Calculated properties

Formula	System	Method	Remark	Energy relative to the wurtzite phase [meV per formula unit]
rock-salt AlN co-doped with 8.33 at.% Zn and 8.33 at.% Ti (cation basis)	relaxed lattice parameters and positions (zero stress), one Al40Zn4Ti4N48 SQS, no configurational averaging	DFT-PBEsol	the same calculation in r2SCAN+rVV10 missed its lab check	186.5
zinc blende AlN with Ge on 12.5% of the cation sites and compensating vacancies on 4.17% of the cation sites	stress-free, one quasi-random Al40Ge6N48 cell	r²SCAN+rVV10	not checked against measurements	48.9
B3-type ZnO with Be at 50% cation-site occupancy	relaxed lattice parameters and positions (zero stress), one Zn24Be24O48 SQS, no configurational averaging	DFT-PBEsol	not checked against measurements	-16.1
zinc blende AlN with Lu on 16.7% of the cation sites	stress-free, one quasi-random Al40Lu8N48 cell	r²SCAN+rVV10	not checked against measurements	76.4
planar-constrained hexagonal h-AlN with 8.33% of the cations replaced by Zn and 4.17% by V	relaxed lattice parameters and positions (zero stress), one Al42Zn4V2N48 SQS, no configurational averaging	DFT-r2SCAN	not checked against measurements	223.0
zinc- and oxygen-doped cubic rocksalt Al0.75Sc0.25N (8.33% of cation sites and 8.33% of anion sites, respectively)	relaxed lattice parameters and positions (zero stress), one Al32Sc12Zn4N44O4 SQS, no configurational averaging	r²SCAN+rVV10	this method missed its lab check	178.9
B3-type AlN with Dy at 16.7% cation-site occupancy	relaxed lattice parameters and positions (zero stress), one Al40Dy8N48 SQS, no configurational averaging	DFT (LDA)	not checked against measurements	73.1
rock salt ZnO with uncompensated vacancies on 6.25% of the O sites	Zn48O45 cell at its equilibrium lattice parameters	DFT-r2SCAN	the same calculation in r2SCAN+rVV10 missed its lab check; an electronic state is unsure	238.4